{"formula": "F interstitial located at the Sigma 5 (310)[001] symmetric tilt boundary in fluorite NiSi2", "case": "1 solute atom per 0.92 nm²", "xc": "r2SCAN", "remark": "not checked against measurements", "lowest segregation energy relative to an interstitial site in bulk NiSi2 (negative = favored) [eV]": -2.40}
{"formula": "interstitial O at the metastable form of the coincidence interface of Si-terminated NiSi2(111) with O-terminated α-quartz SiO2(0001)", "case": "A = 0.88 nm² per solute, coincidence lattice of 7:4 surface meshes, azimuthal rotation 19.1°, SiO2 strained by 2.4% and 2.4%", "xc": "RPBE", "remark": "not checked against measurements; an idealized interface, with no sites tried inside the SiO2; the partner has distorted; the clean interface may be only metastable", "lowest segregation energy relative to an interstitial site in bulk NiSi2 (negative = favored) [eV]": -3.08}